At the optB88-vdW level, WTaCN(11-20) (P-6m2) (film thickness 7.3 Å) (remark: doubtful: it includes the strain energy of another functional's geometry) shows a surface energy of 3.4 J/m2. At the r²SCAN+D3(BJ) level, VWS4 (Pmma) shows a density of states within about 0.4 eV of the Fermi level of 0.444 states/eV per atom.